Calculations on a Zn(Ge) center (site 3 of 3) in ordered SrSi₀.₂₅Ge₀.₇₅ (Pmm2, #25) (1 in every 12 substituted) with HSE yield a substitutional energy of 0.7 eV.
Calculations on a Hf(Nb) center (next to 3 S and 3 Se) in Li₂Nb₂Se₃S (P3m1, #156) (1 in every 8 substituted) with HSE (remark: doubtful: it includes the strain energy of another functional's geometry) yield a substitutional energy of -0.7 eV.
Calculations on a Mn(Mo) center (next to 6 Al and 8 Mo) in Mo₄Al₃ (I4/mmm, #139) (1 in every 20 substituted) with r²SCAN+rVV10 yield a substitutional energy of 0.6 eV.
Calculations on a Pt(Ti) center in hexagonal titanium diboride (1 in every 8 substituted) with optB88-vdW (remark: doubtful: it includes the strain energy of another functional's geometry) yield a substitutional energy of 5.3 eV.
With PET-OMat-S (machine-learned potential), we obtain for a Cu(Pd) center (12-fold site) in La₃Pd₅Si (C2/m, #12) (1 in every 20 substituted) a substitutional energy of 1.1 eV.
With GGA-PBEsol, we obtain for a Pb(Ga) center in La₄GaSn₃ (Pmm2, #25) (1 in every 4 substituted) a substitutional energy of -0.1 eV.
Calculations on a Se(Ge) center in germanium disulphide (GeS₂) (P4₂/nmc, #137) (1 in every 8 substituted) with HSE06+D3(BJ) (remark: doubtful: it includes the strain energy of another functional's geometry) yield a substitutional energy of 3.0 eV.
With GGA-PBEsol, we obtain for Si substituting for Al in La4AgZn2Al (R-3m) (1 in 4) a substitutional energy of -0.6 eV.